DFT results

Task: estimate the PBEsol ΔSCF on r²SCAN geometries result for a Ti atom (bonded to 1 O at 2.04 Å, 1 C at 2.07 Å and 4 N at 2.08 to 2.26 Å; bonded to the added C; in the electrode's outer plane) at C on N's site (in the electrode's outer plane) in a stack of monoclinic HfO2(010) between TiN(001) electrodes (remark: atoms' shifts narrowly missed their lab check; one small model of the interface; the stack has a lower, rebuilt form).
Answer: Ti 2p BE shift vs. the same atom without the defect -0.11 eV, Ti 2p core-level shift in the initial-state approximation, with respect to the same atom in the absence of the defect -0.22 eV and Ti 2p ΔBE, final-state part (with defect minus without, same atom) 0.11 eV

Task: estimate the LAK ΔSCF on r²SCAN geometries result for a Ti atom (bonded to 2 O at 1.97 to 2.21 Å, 3 N at 1.99 to 2.10 Å and 1 F at 2.22 Å; bonded to the added F; in the electrode's outer plane that the polarization points towards) at interstitial F (1.1 Å outside the electrode's outer plane that the polarization points towards) in a stack of orthorhombic Hf0.5Zr0.5O2 sandwiched between two TiN(111) electrodes (remark: atoms' shifts narrowly missed their lab check; one small model of the interface; the stack's own moments are left out).
Answer: Ti 2p BE shift vs. the same atom without the defect 0.05 eV

Task: estimate the PBEsol ΔSCF on r²SCAN geometries result for the zirconium-titanium pair (Zr(Hf)–Ti(Hf)) in monoclinic HfO2 (charge 0, atom: Ti with 7 O at 1.89 to 2.31 Å, part of the defect) (remark: such values missed their lab check, which had only other elements).
Answer: Ti 2p core-level binding energy shift relative to substitutional Ti on the Hf site in charge state 0 0.00 eV

Q: What does HSE06 ΔSCF on r²SCAN geometries give for the titanium-lanthanum pair (Ti(Hf)–La(Hf)) in HfZrO4 (Pc, No. 7) (polar orthorhombic phase, Hf and Zr in alternate (001) planes, charge -1, atom: Ti with 7 O at 1.81 to 2.58 Å, part of the defect) (remark: such values missed their lab check, which had only other elements)?
A: The Ti 2p core-level binding energy shift relative to substitutional Ti on the Hf site in charge state 0 is -0.34 eV.